Simulation summary

bare monoclinic HfO2(001) substrate, ordered monolayer of the sulfonic acid C6H6O3S (R-SO3H → RSO3* + H*, R = phenyl, H* on a surface anion), 2.53 molecules per nm², 2 per cell
functional: rev-vdW-DF2
remark: includes a rearrangement of the surface
average number of bonds to the surface: 2 per molecule
average length of the bonds between the molecule's oxygen and surface hafnium: 2.26 Å

isolated Ti adatom at the A step of stepped Pt(111) (square microfacet)
functional: transition-state theory on r2SCAN+rVV10 with PBEsol's prefactor
remark: this method missed its lab check on barriers; the program warned about an electronic state; the slab's magnetism may be an artefact; the prefactor is assumed, and may be tenfold off; only a scale, as the barrier is under 3 kT
push-out rate per path for descending the step at 250 °C: 3.4e+11 s⁻¹
push-out rate per path for descending the step at 400 °C: 5.9e+11 s⁻¹

the reaction CF3CCHC(CF3)O* → CF3CCHC(CF2)O* + F* on Al/Cu-terminated θ-CuAl2(101)
functional: RPBE//rev-vdW-DF2
remark: not checked against measurements
reaction energy at infinite separation of the adsorbed species: -0.88 eV

tetragonal Al2SbAs [P-4m2, tetragonal], interstitial P atom, an ordered alloy
functional: HSE06 hybrid DFT
remark: a lower state may be missing; this method missed its lab check on levels
0–0 transition energy for hole capture starting from charge state -1: 0.74 eV
lattice relaxation energy for hole capture by the -1 charge state: 0.30 eV
average phonon energy for hole capture in charge state -1: 24 meV
lower-bound Huang-Rhys factor for capture of a hole by the defect with charge -1: 12.5
classical barrier ΔEb for non-radiative hole capture in the -1 charge state: 0.16 eV
luminescence band maximum for radiative capture of a hole by the defect with charge -1: 0.44 eV